r2SCAN predicts that substitutional Ag at the Al site of the Σ5 (310)[001] symmetric tilt grain boundary in CsCl-type RuAl (Al-site substitution, d = 0.9 Å from the GB plane, GB area per solute 0.84 nm²) (remark: not checked against measurements) has a segregation energy from a substitutional site in bulk RuAl (negative if bound) of -0.68 eV.